Simulation summary

compound, symmetry, theory, average volume per atom [Å³ per atom]
BaZn2Si2, "I4/mmm, no. 139", SevenNet-l3i5 (machine-learned potential), 21.0